DFT results

interstitial carbon near the interface between nitrided SiO2 and 4H-SiC(11-20), 0.1 Å from interface 2 inside amorphous SiO2, coordinated by 1 H + 1 N + 1 Si in the +2 charge state and by 1 O + 2 Si in the -2 state | HSE06 (remark: one site in one model; the defect moves or rebonds away from this site; this method missed its lab check) | isotropic C-13 hyperfine coupling of the atom with the most spin at charge state +1 19.4 MHz